First-principles data

Formula; Case; Method; Remark; Nuclear quadrupole coupling constant C_Q of ¹⁷O [MHz]; Asymmetry ηQ of the quadrupole coupling tensor
amorphous InGaZnO4; "O atom (bonded to 1 In and 2 Zn; to 1 In, 1 Ga and 2 Zn without the defect; 3.49 Å from the defect) at interstitial H (charge +1; as a hydroxyl; nearest metals Ga at 2.4 Å, Zn at 2.6 Å, Ga at 2.6 Å, Ga at 3.1 Å and Zn at 3.1 Å)"; r2SCAN; "such values missed their lab check; a learned potential made the glass; the sign means little, as η is near 1"; 2.60; 0.99